Task: estimate the BEEF-vdW result for the (001) Cr2ZrS4 surface (space group C2/m) (5.4 Å thick) (remark: doubtful: it includes the strain energy of another functional's geometry).
Answer: γ_surf 0.40 J m⁻²

Task: estimate the DFT (r2SCAN) result for the (010) Cu2GeS3 surface (space group Fdd2) (11.2 Å thick).
Answer: γ_surf 0.46 J m⁻²

Task: estimate the DFT (r2SCAN) result for the (110) CaMgAuAl surface (space group C2/m) (8.1 Å thick).
Answer: γ_surf 1.10 J m⁻²

Q: What does DFT (LDA) give for the (110) surface of HgZnSeTe (space group Pmn21) (7.7 Å film)?
A: The γ_surf is 0.49 J m⁻².

Q: What does DFT (r2SCAN) give for the (110) Mg3RhCu2 surface (space group P4/mmm) (4.4 Å thick)?
A: The γ_surf is 1.22 J m⁻².

Q: What does DFT (LDA) give for the (101) BaIn2Te4 surface (space group P4/nbm) (5.4 Å thick) (remark: doubtful: it includes the strain energy of another functional's geometry)?
A: The γ_surf is 0.32 J m⁻².

Task: estimate the hybrid DFT (HSE06) result for the (101) Sc5Pd4Au surface (space group P4/mmm) (12.8 Å thick) (remark: doubtful: it includes the strain energy of another functional's geometry).
Answer: γ_surf 1.59 J m⁻²

Q: What does DFT-PBEsol give for the (100) La2NiAl4Ge2 surface (space group I4/mmm) (8.5 Å thick)?
A: The γ_surf is 1.21 J m⁻².

Q: What does r2SCAN+rVV10 give for the (100) Ir8Rh2Co surface (space group C2/m) (13.2 Å thick) (remark: doubtful: it includes the strain energy of another functional's geometry)?
A: The γ_surf is 3.43 J m⁻².

Task: estimate the OFR2 result for the (010) Ir3Zn2Ga surface (space group Cmmm) (6.4 Å thick) (remark: doubtful: it includes the strain energy of another functional's geometry).
Answer: γ_surf 2.03 J m⁻²

Q: What does DFT-PBEsol give for the (001) ReTe2 surface (space group Pa-3) (9.8 Å thick)?
A: The γ_surf is 0.68 J m⁻².

Q: What does hybrid DFT (HSE06) give for the (110) Pd3CuGa2 surface (space group P4/mmm) (6.6 Å thick) (remark: doubtful: it includes the strain energy of another functional's geometry)?
A: The γ_surf is 0.99 J m⁻².

Q: What does BEEF-vdW give for the (10-10) HfCu2Al surface (space group P63/mmc) (3.6 Å thick) (remark: doubtful: it includes the strain energy of another functional's geometry)?
A: The γ_surf is 2.06 J m⁻².

Task: estimate the PET-OMat-S (machine-learned potential) result for the (10-10) surface of Sc2FeCo3 (space group P63/mmc) (12.6 Å film).
Answer: γ_surf 1.78 J m⁻²

Q: What does DFT-PBEsol give for the (100) surface of TaCo4Ga3 (space group I4/mmm) (8.2 Å film)?
A: The γ_surf is 1.86 J m⁻².

Q: What does hybrid DFT (HSE06) give for the (100) TiCo4Ge6 surface (space group I-42m) (9.1 Å thick) (remark: doubtful: it includes the strain energy of another functional's geometry)?
A: The γ_surf is 1.10 J m⁻².

Task: estimate the DFT (r2SCAN) result for the (001) Nb2Co7 surface (space group C2/m) (11.7 Å thick) (remark: doubtful).
Answer: γ_surf 2.59 J m⁻²

Q: What does DFT-PBEsol give for the (110) Heusler ScNi2Ga surface (4.2 Å thick)?
A: The γ_surf is 1.43 J m⁻².

Q: What does DFT-PBEsol give for the (110) surface of Fe5PtPdNi3 (space group P4mm) (7.3 Å film)?
A: The γ_surf is 2.47 J m⁻².

Q: What does DFT (LDA) give for the (110) SrReF6 surface (space group Fm-3m) (9.2 Å thick) (remark: doubtful: it includes the strain energy of another functional's geometry)?
A: The γ_surf is 0.65 J m⁻².

Task: estimate the HISS result for the (101) Nb4MoGe3 surface (space group I4/mcm) (11.3 Å thick) (remark: doubtful: it includes the strain energy of another functional's geometry).
Answer: γ_surf 2.12 J m⁻²

Q: What does PET-OMat-S (machine-learned potential) give for the (11-20) CaYRh4Sn2 surface (space group P-6m2) (4.4 Å thick)?
A: The γ_surf is 1.12 J m⁻².

Task: estimate the DFT-PBEsol result for the (100) Ru3Ga2Al surface (space group Cmmm) (6.3 Å thick).
Answer: γ_surf 2.17 J m⁻²

Q: What does SevenNet-l3i5 (machine-learned potential) give for the (001) Ir5Rh4 surface (space group Immm) (11.4 Å thick)?
A: The γ_surf is 2.11 J m⁻².